antipolar Pbca-Hf₀.₇₅Zr₀.₂₅O₂ with 3.12% of the host cations replaced by barium and 1.56% of the oxygen sites left vacant to compensate, fully relaxed, single Hf₂₃Zr₈BaO₆₃ SQS
functional: GGA-PBEsol
remark: not checked against measurements
ΔE vs. Pca2_1: -16.9 meV per formula unit

monoclinic hafnium(IV) oxide [No. 14], As at an interstitial site (Asᵢ), direction-averaged, q = +3, n_def = 1e20 cm⁻³, carrier-phonon scattering not included
functional: HSE06 (partly with r2SCAN force constants) + T-matrix and Boltzmann transport
remark: the same calculation in r2SCAN missed its lab check on dopants that give free carriers; the defect's scattering is probably a little low; the host's anharmonic force constants fit less well than usual
lattice thermal conductivity suppression (1 − κ_L/κ_L,0) at 300 K: 27 %
additional thermal resistivity at 300 K: 28 m K/kW

low-density amorphous InGaZnO₄ (4.75 g/cm³), O atom (bonded to 2 In and 1 Ga; 3.44 Å from the defect) at an O vacancy (charge +2; the missing O was bonded to 2 Ga and 2 Zn; nearest metals Ga at 1.7 Å, Zn at 2.1 Å, Ga at 2.5 Å, Zn at 2.7 Å and Ga at 3.1 Å)
functional: LAK on r2SCAN geometries
remark: such values missed their lab check; a learned potential made the glass; includes a lasting rearrangement of the glass
nuclear quadrupole coupling constant C_Q of ¹⁷O: -4.91 MHz

monoclinic zirconium(IV) oxide [No. 14], Ca on the Zr site complexed with Ti on the Zr site (Ca_Zr–Ti_Zr), charge -1, spin 1/2, about C1 symmetry, nucleus: Ca with 7 O at 2.20 to 2.56 Å, part of the defect, 4.54 Å from the atom with the most spin
functional: r2SCAN on HSE06 geometries
remark: this charge is never the stable one; the isotropic part lacks core polarization
isotropic hyperfine coupling constant a_iso of ⁴³Ca: -3.55 MHz
anisotropic ⁴³Ca hyperfine constant b (A∥ = a + 2b): -0.83 MHz

interstitial H near SiO₂ on Si-strained Si₀.₇₅Ge₀.₂₅(001), on the a-SiO₂ side, 1.0 Å from interface 2, bonds: 1 O at charge +1, 1 Si at charge -1
functional: HSE06 hybrid DFT
remark: one site in one model; its rebonding leaves an atom further out short of a bond
total spin moment in charge state 0: 1 Bohr magnetons
nearest-neighbour distance of the H atom (H–Si), q = 0: 1.474 Å
q_IAO(H), charge state 0: -0.17 e
Hirshfeld spin population of the most spin-polarized atom, Si, charge state 0: 0.50 Bohr magnetons

V_O–H complex near the m-HfO₂(001)/a-SiO₂ interface, 2.0 angstroms inside the SiO₂ (amorphous) from interface 1
functional: r2SCAN meta-GGA
remark: one site in one model; includes a wider rearrangement of the stack; not checked against measurements
binding energy (positive if bound) relative to interstitial H 3.2 Å into the amorphous SiO2 (Fermi level at mid-gap of monoclinic HfO2): 0.11 eV

4H-carborundum, Si on the C site complexed with F at an interstitial site (Si_C–Fᵢ), C(h) site, total magnetization 1 μ_B (q = 0) and 0 μ_B (q = -1)
functional: HSE06 hybrid DFT
remark: one charge is never the lowest (negative U); such energies were too low in their lab check
vertical transition energy for radiative electron capture, initial charge state 0: 1.24 eV
E_abs for electron photoemission to the conduction band from q = -1 (vertical): 2.50 eV
vertical optical emission energy, defect to valence band, charge -1 before capture: 0.64 eV
E_abs for hole photoemission to the valence band from q = 0 (vertical): 1.90 eV

clean Ge(100)-p(2×2) with buckled dimers, band of the rock of CH3 bonded to N (mixed with the rock of CH3 bonded to C; the lower in wavenumber of 2 such; 4 modes per cell) at the reacting site after the step Hf(NEtMe)4 → Hf(NEtMe)3* + NEtMe*, 1.3 nm² surface cell
functional: rev-vdW-DF2
remark: not checked against measurements; the product may have lower forms
IR intensity per cell from the dynamic dipole normal to the surface: 1.3 km/mol

Si(111) with one H on each top Si atom, etch step (*Si)SiF3 + HF(g) + HF(g) → *SiH + HF(g) + SiF4(g) (HF breaking the last Si-Si back bond, with a second HF as the proton's relay; once the site has reacted with 2 HF), 1.15 nm² supercell
functional: r2SCAN+rVV10
remark: the relay never takes the proton
ZPVE correction to the activation barrier from the adsorbed state: -0.15 eV
ZPE(TS) − ZPE(separated reactants): 0.00 eV

Al(Me-amd)I2 adsorbed on Al/Cu-terminated θ-CuAl2(101), Me-amd: N,N'-dimethylacetamidinate
functional: rev-vdW-DF2
remark: this method missed its lab check
surface binding energy of the adsorbate, E_b (negative if bound): -1.74 eV
formation energy E_f with respect to solid aluminum and gaseous CH₄, NH₃, HI and H₂: -0.55 eV

missing O atom with H added, near the boundary of amorphous ZrO₂ on amorphous Al₂O₃, 0.6 angstroms inside the ZrO₂ (amorphous) from interface 1
functional: HSE06 hybrid DFT
remark: one site in one model; a lower structure may be missing; the passivant doesn't stay bonded at the defect; a nearby site is lower; a lower state of another sort isn't counted; includes a wider rearrangement of the stack; its depth differs with its charge; not checked against measurements
E_b (positive if bound) vs. interstitial H 5.8 Å into amorphous ZrO₂, E_F at the valence band maximum of amorphous ZrO₂: -0.75 eV
E_b(H) referenced to H interstitial 5.8 Å inside a-ZrO₂, bound > 0, E_F = midgap of a-ZrO₂: -0.75 eV

indium gallium oxide (amorphous, 3 In per 1 Ga), H atom (of a hydroxyl; nearest O at 0.977 and 1.97 Å; its O has In at 2.24 Å (which has 6 O), In at 2.40 Å (6 O), In at 2.47 Å (6 O)) at interstitial H (charge +1; as a hydroxyl; nearest metals In at 2.4 Å, In at 2.6 Å, In at 2.6 Å, In at 2.8 Å and In at 2.9 Å)
functional: LAK on r2SCAN geometries
remark: such values missed their lab check, which had only other elements; a learned potential made the glass
nuclear quadrupole coupling constant C_Q of ²H: 0.258 MHz
asymmetry η_Q of the quadrupole coupling tensor: 0.04

amorphous indium gallium zinc oxide with an atomic ratio of In:Ga:Zn = 1:2:1, In atom (bonded to 6 O; 3.66 Å from the defect) at interstitial H (charge +1; as a hydroxyl; nearest metals Ga at 2.3 Å, In at 2.6 Å, Ga at 2.8 Å, Ga at 2.8 Å and Ga at 2.9 Å)
functional: LAK on r2SCAN geometries
remark: such values missed their lab check, which had only other elements; a learned potential made the glass
QCC C_Q for In-115: 124 MHz

GaF₃(011̄2) carrying one additional GaF₃ formula unit, ligand transfer F* + Hacac → acac* + HF, which hands acac to the added Ga atom (originally bonded to 6 F), 2.01 nm² supercell
functional: ωB97M-V//r2SCAN+rVV10
remark: r2SCAN+rVV10 missed its lab check on barriers; a bond has opened before the start, over an unknown barrier; a higher saddle may lie on the way; the barrier may be largely the molecule's release from another site; the product has a lower form
E_a,overall (largest rise from any state to a later one, incl. desorption): 1.56 eV

indium gallium oxide (amorphous, 1 In per 5 Ga), Ga atom (bonded to 5 O; to 4 O without the defect; 3.57 Å from the defect) at an O vacancy with two H 3.9 and 4.1 Å away (charge 0; as two H on metals; the missing O was bonded to 3 Ga; the metals nearest to the vacant site are Ga at 2.1 Å, Ga at 2.1 Å, Ga at 2.8 Å, Ga at 2.9 Å and Ga at 2.9 Å)
functional: LAK on r2SCAN geometries
remark: such values missed their lab check; a learned potential made the glass; includes a lasting rearrangement of the glass
⁷¹Ga quadrupole coupling constant (C_Q): -22.0 MHz

one O atom on free-standing graphene with a divacancy whose 4 rim atoms are replaced by O
functional: HSE06-D3(BJ) on r2SCAN+rVV10 geometries
remark: r2SCAN+rVV10 missed the one such barrier measured; bonds of the sheet break open; a lower site may be missing; only between two bound sites, not for getting free; changing places with one of the sheet's atoms may be far easier; changing places with one of the sheet's atoms is probably far easier; partly strain, at r2SCAN+rVV10's lattice constant
through-sheet diffusion barrier measured from the landing position: 1.90 eV